| Crystal | Symmetry | Case | Theory | Remark | Classical migration barrier in the [001] direction (no zero-point correction) [eV] | Diffusion barrier along [001] with r2SCAN zero-point correction [eV] |
|---|---|---|---|---|---|---|
| copper dialuminide | I4/mcm, no. 140 | Ar interstitial migration | r²SCAN+rVV10 on rescaled r²SCAN geometries | not checked against measurements; the small cell strains the interstitial, raising its energy; the small cell strains the saddle, raising its energy | 0.26 | 0.25 |